## 3C-SiC, Be_{Si}, q = -2, n_def = 1 × 10²⁰ cm⁻³, no scattering by free carriers
r2SCAN + T-matrix and Boltzmann transport results
remark: this method missed its lab check on dopants that give free carriers; the change in the bonds probably reaches beyond the atoms calculated
κ_lat at 300 K with the defects modeled as pure mass disorder: 419 W m-1 K-1

## zinc-blende BP (space group F-43m), interstitial Na, charge +1, no free-carrier scattering
HSE06 (partly with r2SCAN force constants) + T-matrix and Boltzmann transport results
remark: the same calculation in r2SCAN missed its lab check on dopants that give free carriers
phonon thermal conductivity at 300 K and a defect density of 1 × 10¹⁷ cm⁻³: 535 W m-1 K-1
lattice thermal conductivity κL (300 K, 1e18 defects/cm³): 526 W m-1 K-1
phonon thermal conductivity at 300 K and a defect density of 1 × 10¹⁹ cm⁻³: 459 W m-1 K-1
lattice thermal conductivity at 300 K for a defect concentration of 1 × 10²⁰ cm⁻³: 263 W m-1 K-1
kL (300 K, defect conc. 1e21 cm⁻³): 104 W m-1 K-1

## corundum (Al₂O₃), N_{O}, -1 charge state, excluding phonon scattering by free carriers, isotropic average
PBEsol (partly with r2SCAN force constants) + T-matrix and Boltzmann transport results
remark: the same calculation in r2SCAN missed its lab check on dopants that give free carriers; the defect's scattering is probably a little low
phonon thermal conductivity at 300 K and a defect density of 1 × 10¹⁷ cm⁻³: 36.5 W m-1 K-1
lattice thermal conductivity κL (300 K, 1e18 defects/cm³): 36.4 W m-1 K-1
phonon thermal conductivity at 300 K and a defect density of 1 × 10¹⁹ cm⁻³: 36.3 W m-1 K-1
lattice thermal conductivity at 300 K for a defect concentration of 1 × 10²⁰ cm⁻³: 35.2 W m-1 K-1
kL (300 K, defect conc. 1e21 cm⁻³): 29.5 W m-1 K-1

## baddeleyite-type HfO₂, vanadium at the Hf position, +1 charge state, 1 × 10²⁰ defects per cm³, excluding scattering by free carriers, isotropic average
r2SCAN + T-matrix and Boltzmann transport results
remark: this method missed its lab check on dopants that give free carriers; the defect's scattering is probably a little low; the host's anharmonic force constants fit less well than usual
phonon thermal conductivity kph at 300 K for a Casimir length of 20 nm: 4.73 W m-1 K-1
phonon thermal conductivity kph at 300 K for a Casimir length of 100 nm: 7.03 W m-1 K-1
phonon thermal conductivity kph at 300 K for a Casimir length of 1000 nm: 9.62 W m-1 K-1

## rhombohedral ZnInGaO₄ (space group R3m), As_{In}, ordered cell, q = +2, no phonon-electron scattering, n_def = 1e20 cm⁻³, isotropic average
r2SCAN + T-matrix and Boltzmann transport results
remark: this method missed its lab check on dopants that give free carriers; the defect's scattering is probably a little low; the real, disordered material conducts heat much less well
phonon thermal conductivity kph at 300 K for a Casimir length of 20 nm: 5.05 W m-1 K-1
phonon thermal conductivity kph at 300 K for a Casimir length of 100 nm: 8.71 W m-1 K-1
phonon thermal conductivity kph at 300 K for a Casimir length of 1000 nm: 14.8 W m-1 K-1

## Si-I, Mn_{Si}, charge state 0, 3 unpaired spins
r2SCAN + T-matrix and Boltzmann transport results
remark: this method missed its lab check; leaves out scattering by the defect's spin or reorientation; rough, as its electronic state depends on the k-points; sensitive to a small gap between the defect's levels
phonon thermal conductivity at 300 K and a defect density of 1 × 10¹⁷ cm⁻³: 160 W m-1 K-1
lattice thermal conductivity κL (300 K, 1e18 defects/cm³): 141 W m-1 K-1
phonon thermal conductivity at 300 K and a defect density of 1 × 10¹⁹ cm⁻³: 96.9 W m-1 K-1
lattice thermal conductivity at 300 K for a defect concentration of 1 × 10²⁰ cm⁻³: 39.0 W m-1 K-1

## β-Si₃N₄ (space group P6₃/m), Asᵢ, charge state +2, 1 unpaired electron, free-carrier scattering neglected, defect concentration 1×10²⁰ cm⁻³, directionally averaged
HSE06 (partly with r2SCAN force constants) + T-matrix and Boltzmann transport results
remark: the same calculation in r2SCAN missed its lab check on dopants that give free carriers; the defect's scattering is probably a little low; leaves out scattering by the defect's spin or reorientation; this method makes the pure crystal's conductivity far too high; rough, as an atom is too loosely held to be harmonic
κ_lat at 300 K with defect-induced IFC changes alone (defect mass set to zero): 120 W m-1 K-1

## α-Ga₂O₃, As_{Ga}, q = +2, n_def = 1 × 10²⁰ cm⁻³, no scattering by free carriers
PBEsol (partly with r2SCAN force constants) + T-matrix and Boltzmann transport results
remark: the same calculation in r2SCAN missed its lab check on dopants that give free carriers; the defect's scattering is probably a little low
κL (⊥ c, 300 K): 14.2 W m-1 K-1
phonon thermal conductivity parallel to the c-axis at T = 300 K: 14.8 W m-1 K-1

## zinc-blende AlP (space group F4̄3m), Mo_{Al}, defect density 1e20 cm-3, +1 charge state, 2 unpaired spins, electron-phonon scattering not included
r2SCAN + T-matrix and Boltzmann transport results
remark: this method missed its lab check on dopants that give free carriers; the defect's scattering is probably a little low; leaves out scattering by the defect's spin or reorientation
phonon thermal conductivity kph at 300 K for a Casimir length of 20 nm: 10.8 W m-1 K-1
phonon thermal conductivity kph at 300 K for a Casimir length of 100 nm: 20.9 W m-1 K-1
phonon thermal conductivity kph at 300 K for a Casimir length of 1000 nm: 33.3 W m-1 K-1

## zinc-blende GaAs (space group F-43m), V on Ga's site, neutral, 2 unpaired electrons, 1e20 defects/cm³
PBEsol (partly with r2SCAN force constants) + T-matrix and Boltzmann transport results
remark: the same calculation in r2SCAN missed its lab check; leaves out scattering by the defect's spin or reorientation; from a small supercell, whose images affect the defect strongly
κ_lat at 300 K with the defects modeled as pure mass disorder: 35.0 W m-1 K-1
lattice thermal conductivity κL at 300 K including only the force-constant perturbation of the defect: 27.6 W m-1 K-1

## diamond-cubic Ge (space group Fd3̄m), Siᵢ, charge state q = 0
PBEsol (partly with r2SCAN force constants) + T-matrix and Boltzmann transport results
remark: the same calculation in r2SCAN missed its lab check; from a small supercell, whose images affect the defect strongly; the host's gap nearly or wholly closes in this functional
phonon thermal conductivity at 300 K and a defect density of 1 × 10¹⁷ cm⁻³: 49.8 W m-1 K-1
lattice thermal conductivity κL (300 K, 1e18 defects/cm³): 49.1 W m-1 K-1
phonon thermal conductivity at 300 K and a defect density of 1 × 10¹⁹ cm⁻³: 43.9 W m-1 K-1
lattice thermal conductivity at 300 K for a defect concentration of 1 × 10²⁰ cm⁻³: 27.7 W m-1 K-1
kL (300 K, defect conc. 1e21 cm⁻³): 11.0 W m-1 K-1

## c-In₂O₃, vacant In lattice site, In(C2) site, q = -3, without phonon-carrier scattering
PBEsol (partly with r2SCAN force constants) + T-matrix and Boltzmann transport results
remark: the same calculation in r2SCAN missed its lab check on dopants that give free carriers; the defect's scattering is probably a little low; the change in the bonds probably reaches beyond the atoms calculated; rough, as it's largely extrapolated to long waves; a lower structure may have been missed; this charge state may not be the stable one
kL (300 K, defect conc. 1e21 cm⁻³): 4.81 W m-1 K-1

## C (space group Fd-3m), Sc on C's site, charge +1, no free-carrier scattering, 1e20 defects/cm³
HSE06 (partly with r2SCAN force constants) + T-matrix and Boltzmann transport results
remark: the same calculation in r2SCAN missed its lab check on dopants that give free carriers; rough, as its electronic state depends on the k-points
κ_lat at 300 K with the defects modeled as pure mass disorder: 847 W m-1 K-1
lattice thermal conductivity κL at 300 K including only the force-constant perturbation of the defect: 651 W m-1 K-1

## wurtzite AlN (space group P6₃mc), P_{Al}, orientationally averaged, 1×10²⁰ cm⁻³ defects in the -2 charge state, P displaced from the lattice site on relaxation, without phonon–carrier scattering
PBEsol (partly with r2SCAN force constants) + T-matrix and Boltzmann transport results
remark: the same calculation in r2SCAN missed its lab check on dopants that give free carriers
κ_lat at 300 K with the defects modeled as pure mass disorder: 307 W m-1 K-1

## zinc-blende AlSb, O_{Sb}, 1E20 defects/cm3 of charge -1, O relaxes away from the ideal site, phonon scattering by carriers not included
r2SCAN + T-matrix and Boltzmann transport results
remark: this method missed its lab check on dopants that give free carriers; the defect's scattering is probably a little low
lattice thermal conductivity κL at 300 K including only the force-constant perturbation of the defect: 11.0 W m-1 K-1

## wurtzite GaN, Cd_{Ga}, -1 charge state, 1 × 10²⁰ defects per cm³, excluding scattering by free carriers, isotropic average
HSE06 (partly with r2SCAN force constants) + T-matrix and Boltzmann transport results
remark: the same calculation in r2SCAN missed its lab check on dopants that give free carriers
κ_lat at 300 K with the defects modeled as pure mass disorder: 176 W m-1 K-1